crystal & case & theory & shortest bond length between an Y atom of the adsorbate and an O atom of the surface [angstrom] & maximum adsorption-induced Y–C bond length change [angstrom] \\
\hline
Y(MeCp)3 adsorbed on α-cristobalite SiO2(101) with 4.9 single silanols per nm² & coverage 0.61 per nm², intact & r²SCAN+rVV10 & 2.47 & 0.080 \\